Calculated properties

Compound	System	Theory	Remark	Transition-state energy (relative to the separated reactants) [eV]
bare Pt(111)	reaction Mo(NMe2)4 → C8H23MoN4* + H* (by C-H scission; Mo(NMe2)4 = tetrakis(dimethylamido)molybdenum), 1.07 nm² cell	optB88-vdW//r2SCAN+rVV10	r2SCAN+rVV10 missed its lab check on barriers; its electronic state is in doubt	-2.83